{"compound": "amorphous gallium zinc oxide with an atomic Ga:Zn ratio of 1:5", "system": "O atom (neighbours Ga at 1.84 Å (which has 4 O), Zn at 1.91 Å (3 O), Zn at 1.99 Å (4 O); 3.03 Å from the defect) at an O vacancy (charge +2; the missing O was bonded to 1 Ga and 3 Zn; nearest metals Zn at 2.3 Å, Zn at 2.4 Å, Zn at 2.5 Å, Ga at 3.1 Å and Zn at 3.4 Å)", "method": "r²SCAN with half a core hole", "remark": "such values missed their lab check; a learned potential made the glass; includes a lasting rearrangement of the glass", "chemical shift of the O K absorption edge onset vs. the same atom with the defect absent [eV]": 0.01, "O K-edge XANES centroid shift (same atom, with defect minus without) [eV]": -0.02}
{"compound": "amorphous In-Ga-Zn-O (In:Ga:Zn = 1:4:1)", "system": "O atom (of a hydroxyl; neighbours Ga at 1.94 Å (which has 5 O), Ga at 1.95 Å (5 O); H at 0.969 Å; 0.97 Å from the defect) at interstitial H (charge +1; as a hydroxyl; nearest metals Ga at 2.5 Å, Ga at 2.6 Å, Ga at 2.6 Å, Ga at 3.1 Å and Ga at 3.2 Å)", "method": "r²SCAN with half a core hole", "remark": "such values missed their lab check; a learned potential made the glass", "chemical shift of the O K absorption edge onset vs. the same atom with the defect absent [eV]": 1.18, "O K-edge XANES centroid shift (same atom, with defect minus without) [eV]": 0.89}
{"compound": "amorphous In-Zn oxide (In:Zn = 2:1)", "system": "O atom (neighbours In at 2.00 Å (which has 4 O), In at 2.12 Å (6 O), In at 2.16 Å (6 O); 2.0 Å from the defect) at an O vacancy (charge +2; the missing O was bonded to 3 In and 1 Zn; nearest metals In at 2.0 Å, Zn at 2.4 Å, In at 2.5 Å, In at 2.6 Å and Zn at 3.2 Å)", "method": "LAK with a full core hole on r²SCAN geometries", "remark": "such values missed their lab check; a learned potential made the glass", "chemical shift of the O K absorption edge onset vs. the same atom with the defect absent [eV]": -0.14, "O K-edge XANES centroid shift (same atom, with defect minus without) [eV]": -0.04}
{"compound": "amorphous indium gallium oxide with an atomic In:Ga ratio of 1:5", "system": "O atom (neighbours Ga at 1.86 Å (which has 4 O), Ga at 1.91 Å (4 O), Ga at 2.03 Å (4 O); 1.69 Å from the defect) at an O vacancy (charge +2; the missing O was bonded to 3 Ga; nearest metals Ga at 2.2 Å, Ga at 2.3 Å, Ga at 2.3 Å, Ga at 3.4 Å and In at 3.4 Å)", "method": "LAK with a full core hole on r²SCAN geometries", "remark": "such values missed their lab check; a learned potential made the glass", "chemical shift of the O K absorption edge onset vs. the same atom with the defect absent [eV]": 0.33, "O K-edge XANES centroid shift (same atom, with defect minus without) [eV]": -0.37}
{"compound": "amorphous In-Ga-Zn oxide (In:Ga:Zn = 2:3:1)", "system": "O atom (neighbours Ga at 1.94 Å (which has 6 O), Ga at 1.97 Å (5 O), In at 2.06 Å (5 O); 2.81 Å from the defect) at an O vacancy (charge 0; the missing O was bonded to 2 In and 1 Ga; nearest metals In at 2.2 Å, In at 2.3 Å, Ga at 2.9 Å, In at 3.0 Å and Zn at 3.4 Å)", "method": "r²SCAN with a full core hole", "remark": "such values missed their lab check; a learned potential made the glass; it may ionize in a larger cell", "chemical shift of the O K absorption edge onset vs. the same atom with the defect absent [eV]": -0.89, "O K-edge XANES centroid shift (same atom, with defect minus without) [eV]": -0.11}
{"compound": "low-density a-InGaZnO4 (ρ = 5.24 g/cm³)", "system": "O atom (of a hydroxyl; neighbours Ga at 1.94 Å (which has 4 O), Zn at 2.11 Å (4 O), In at 2.24 Å (6 O); H at 0.974 Å; 0.97 Å from the defect) at interstitial H (charge +1; as a hydroxyl; nearest metals Ga at 2.3 Å, Zn at 2.6 Å, In at 2.6 Å, Zn at 3.1 Å and Zn at 3.4 Å)", "method": "r²SCAN with a full core hole", "remark": "such values missed their lab check; a learned potential made the glass", "chemical shift of the O K absorption edge onset vs. the same atom with the defect absent [eV]": 2.18, "O K-edge XANES centroid shift (same atom, with defect minus without) [eV]": 0.76}
{"compound": "amorphous indium zinc oxide with an atomic In:Zn ratio of 5:1", "system": "O atom (neighbours Zn at 1.99 Å (which has 4 O), In at 2.10 Å (5 O), In at 2.20 Å (5 O), In at 2.38 Å (5 O); 3.97 Å from the defect) at an O vacancy (charge +2; the missing O was bonded to 4 In; nearest metals In at 2.2 Å, In at 2.2 Å, In at 2.4 Å, In at 2.4 Å and In at 3.0 Å)", "method": "r²SCAN with a full core hole", "remark": "such values missed their lab check; a learned potential made the glass", "chemical shift of the O K absorption edge onset vs. the same atom with the defect absent [eV]": -0.03, "O K-edge XANES centroid shift (same atom, with defect minus without) [eV]": -0.04}
{"compound": "amorphous In-Ga-Zn-O (In:Ga:Zn = 1:3:6)", "system": "O atom (neighbours Zn at 1.92 Å (which has 4 O), Zn at 1.92 Å (4 O), Zn at 1.96 Å (4 O), In at 2.15 Å (6 O); 2.64 Å from the defect) at an O vacancy (charge +2; the missing O was bonded to 1 Ga and 2 Zn; nearest metals Zn at 2.3 Å, Zn at 2.4 Å, Ga at 2.5 Å, Zn at 2.9 Å and Ga at 3.0 Å)", "method": "r²SCAN with a full core hole", "remark": "such values missed their lab check; a learned potential made the glass", "chemical shift of the O K absorption edge onset vs. the same atom with the defect absent [eV]": -0.21, "O K-edge XANES centroid shift (same atom, with defect minus without) [eV]": -0.02}
{"compound": "amorphous indium zinc oxide with an atomic In:Zn ratio of 1:2", "system": "O atom (neighbours In at 2.05 Å (which has 4 O), In at 2.15 Å (5 O), In at 2.27 Å (5 O); 2.35 Å from the defect) at an O vacancy (charge +2; the missing O was bonded to 2 In and 2 Zn; nearest metals Zn at 2.2 Å, In at 2.5 Å, Zn at 2.6 Å, In at 2.6 Å and Zn at 3.3 Å)", "method": "r²SCAN with half a core hole", "remark": "such values missed their lab check; a learned potential made the glass", "chemical shift of the O K absorption edge onset vs. the same atom with the defect absent [eV]": -0.13, "O K-edge XANES centroid shift (same atom, with defect minus without) [eV]": -0.63}
{"compound": "amorphous In-Ga-Zn oxide (In:Ga:Zn = 2:1:3)", "system": "O atom (neighbours Ga at 1.87 Å (which has 4 O), Ga at 1.92 Å (4 O), Zn at 2.00 Å (4 O); 1.8 Å from the defect) at an O vacancy (charge +2; the missing O was bonded to 1 In, 1 Ga and 2 Zn; nearest metals Zn at 2.2 Å, Ga at 2.3 Å, Zn at 2.4 Å, In at 2.6 Å and Zn at 3.4 Å)", "method": "LAK with a full core hole on r²SCAN geometries", "remark": "such values missed their lab check; a learned potential made the glass", "chemical shift of the O K absorption edge onset vs. the same atom with the defect absent [eV]": -0.12, "O K-edge XANES centroid shift (same atom, with defect minus without) [eV]": -0.44}
{"compound": "amorphous indium zinc oxide with an atomic In:Zn ratio of 1:5", "system": "O atom (neighbours Zn at 1.88 Å (which has 4 O), Zn at 1.93 Å (4 O), In at 2.07 Å (5 O); 3.32 Å from the defect) at an O vacancy (charge 0; the missing O was bonded to 3 In; nearest metals In at 1.8 Å, In at 1.9 Å, In at 2.3 Å, Zn at 3.1 Å and Zn at 3.2 Å)", "method": "r²SCAN with half a core hole", "remark": "such values missed their lab check; a learned potential made the glass", "chemical shift of the O K absorption edge onset vs. the same atom with the defect absent [eV]": -0.66, "O K-edge XANES centroid shift (same atom, with defect minus without) [eV]": 0.06}
{"compound": "amorphous indium gallium oxide with an atomic In:Ga ratio of 1:2", "system": "O atom (of a hydroxyl; neighbours Ga at 1.87 Å (which has 5 O), In at 2.18 Å (6 O); H at 0.984 Å; 0.98 Å from the defect) at interstitial H (charge +1; as a hydroxyl; nearest metals Ga at 2.5 Å, Ga at 2.6 Å, In at 2.7 Å, Ga at 2.7 Å and In at 2.9 Å)", "method": "LAK with a full core hole on r²SCAN geometries", "remark": "such values missed their lab check; a learned potential made the glass; includes a lasting rearrangement of the glass", "chemical shift of the O K absorption edge onset vs. the same atom with the defect absent [eV]": 1.22, "O K-edge XANES centroid shift (same atom, with defect minus without) [eV]": 1.29}